Crystal  Space group  System  Theory  Remark  Average DOS within approximately ±0.2 eV of the Fermi level [states/eV per atom]
VMo  No. 227  -  LDA+SOC  -  0.802
La2Cu2O5  Pbam  (010) surface, 5.2 Å film  TM  -  0.321
SrRhGe3  I4mm  (100) surface, 6.6 Å film  HSE06  -  0.359
MgIn3Sn2  -  (010) film, about 14 Å thick (on the ordered crystal's own axes), with Sb for the outermost Sn  HSE06  doubtful  0.315
Zr2Cu  I4/mmm  (110) surface, 6.8 Å film  r2SCAN  -  1.250
MgZrAl  No. 189  (10-10)-oriented surface, 6.8 Å film  LDA  -  1.105
BaZn2Al5  Immm  (100) surface, 10.6 Å film  r2SCAN+SOC  -  0.346
rutile WO2  No. 136  (101)-oriented surface, 9.4 Å film  rev-vdW-DF2  -  0.183